Simulation summary

Task: estimate the r²SCAN result for the (110) surface of ScFe (Pm-3m).
Answer: work function 3.64 eV

Q: What does r2SCAN+rVV10 give for the (001) face of Ba3SnO (Imma)?
A: The work function is 1.74 eV.

Task: estimate the r²SCAN result for the (101) surface of PdSe (P42/mmc).
Answer: work function 5.40 eV

Task: estimate the r²SCAN result for the (001) face of Ba2La3AsSe2S2 (I4/mmm).
Answer: work function 1.09 eV

Task: estimate the r²SCAN result for the (102) face of V2WRe4Al (I4/mmm).
Answer: work function 4.31 eV

Q: What does r2SCAN+rVV10 give for the (001) face of Ba2Sb (I4/mmm)?
A: The work function is 1.64 eV.

Q: What does r²SCAN give for the (010) face of Rh5Ge3 (Pbam)?
A: The work function is 4.58 eV.

Q: What does r²SCAN give for the (101) face of TaNi (P4/nmm) (spin-unpolarized)?
A: The work function is 4.71 eV.

Task: estimate the GGA-PBEsol result for the (130) face of C49 TiSi2.
Answer: work function 4.30 eV
Measurements on TiSi2 (Fddd) find a work function of 3.95 eV.

Task: estimate the r²SCAN result for the (201) face of TaW2Pd (P42/mmc).
Answer: work function 4.42 eV

Q: What does r²SCAN give for the (01-15) face of Fe2Ir3 (R-3m)?
A: The work function is 5.22 eV.

Task: estimate the r²SCAN result for the (310) face of Ac2Ni2Ga (Immm) (spin-unpolarized).
Answer: work function 2.92 eV